Ti8Sn (No. 139), neutral tin-on-titanium antisite (next to 2 Sn and 10 Ti), periodic cell with 27 atoms by DFT-LDA => density of states within about 0.4 eV of the Fermi energy 1.288 states/eV per atom
Co2PtNi2Al3 (No. 65), neutral nickel-on-platinum antisite, relative to the pure elements, supercell of 32 atoms by r2SCAN meta-GGA => E_f 0.4 eV
Zr5Te4 (No. 87) by SCAN+rVV10 => density of states within about 0.4 eV of the Fermi energy 0.623 states/eV per atom
InPO4 (No. 141), substitutional titanium on the indium site, 1 of 8 replaced by DFT (PBEsol) => net spin magnetisation per cell 0.982 μ_B, max. atomic spin moment ms 0.800 μ_B
Pt13Ni3 (No. 38), neutral nickel vacancy defect (next to 1 Ni and 11 Pt), periodic cell with 32 atoms by HISS (remark: doubtful: the run may have ended in a false, metastable or unconverged electronic or spin state) => density of states within about 0.4 eV of the Fermi energy 0.500 states/eV per atom, electron spin polarization in an energy window around EF -17.57 %, net spin magnetisation per cell 17.06 μ_B, max. atomic spin moment ms 1.547 μ_B
Al2NP (No. 26), (110) face, 15.1 Å thick film by r2SCAN meta-GGA => calculated energy gap 1.8 eV
SrPd4Si4 (No. 87), (100) face, 8.3 Å thick film by HSE06 hybrid DFT => electron work function 4.2 eV
CoPTe (No. 31), (100) face, 5.4 Å thick film by r2SCAN meta-GGA => surface energy γ 1.1 J/m²